First-principles data

cubic magnesium lead oxide (Mg6PbO8) in Fm-3m, cubic; GGA-PBEsol; Hill-averaged Poisson ratio: 0.224; longitudinal sound speed in the polycrystalline material: 6.953 km/s; S-wave velocity of the polycrystalline material: 4.145 km/s; Debye temperature ΘD from the average sound velocity: 620.5 K